First-principles data

According to r2SCAN, the 24 Ga atoms in underdense amorphous InGaZnO4 of density 4.75 g/cm³ (sample 6, generated by quenching, no defect introduced) (remark: such values missed their lab check; a learned potential made the glass) has a site-averaged absolute value of C_Q for ⁷¹Ga (all Ga sites) of 17.7 MHz and an average magnitude of C_Q(⁷¹Ga) for the 22 Ga atoms bonded to 4 O of 18.0 MHz.